{"formula": "In2GaSb2Bi", "sg": "Imm2, No. 44", "xc": "PET-MAD-S 1.6 (machine-learned potential)", "GH [GPa]": 22.14, "aggregate Young's modulus Y (VRH) [GPa]": 56.18, "VRH Poisson's ratio": 0.269, "longitudinal sound velocity vl (polycrystalline) [km/s]": 3.383, "polycrystalline shear wave velocity [km/s]": 1.903, "θD^el [K]": 194.5}